lanthanum nickel germanide (LaNiGe) in I4₁md was studied in r2SCAN, where its nearest neighbours (Ni–Ge) equals 2.40 Å and its nearest neighbours (La–Ni) equals 3.12 Å. Within r2SCAN+rVV10, C₄H₆CuO₅ in Pmn2₁ is found to have a nearest neighbours (H–O) of 0.97 Å, a nearest neighbours (H–C) of 1.09 Å, a nearest neighbours (C–O) of 1.26 Å and a nearest neighbours (Cu–O) of 1.94 Å. tantalum copper germanide (TaCuGe₂) in P4/nmm was studied in r2SCAN, where its nearest neighbours (Cu–Ge) equals 2.47 Å, its nearest neighbours (Ge–Ge) equals 2.60 Å and its nearest neighbours (Ta–Ge) equals 2.71 Å. Nb14RhZn in Cmmm was studied in r2SCAN, where its nearest neighbours (Nb–Rh) equals 2.76 Å, its nearest neighbours (Nb–Nb) equals 2.78 Å and its nearest neighbours (Nb–Zn) equals 2.81 Å. Within r2SCAN, alluaudite-like Na₃In₂(PO₄)₃ is found to have a nearest neighbours (P–O) of 1.51 Å, a nearest neighbours (In–O) of 2.09 Å and a nearest neighbours (Na–O) of 2.37 Å. Within r2SCAN, the U-Pu-Fe-Ir compound UPuFeIr in F-43m is found to have a nearest neighbours (Pu–Fe) of 2.82 Å, a nearest neighbours (U–Ir) of 2.82 Å and a nearest neighbours (U–Pu) of 2.82 Å. zinc scandium selenide (ZnSc₄Se₃) in Cmmm was studied in r2SCAN, where its nearest neighbours (Zn–Sc) equals 2.65 Å and its nearest neighbours (Sc–Se) equals 2.73 Å. the Ca-Pt-Zn compound CaPt₄Zn₄ in P4₂/nmc was studied in r2SCAN, where its nearest neighbours (Zn–Zn) equals 2.50 Å, its nearest neighbours (Pt–Zn) equals 2.52 Å and its nearest neighbours (Ca–Zn) equals 3.15 Å.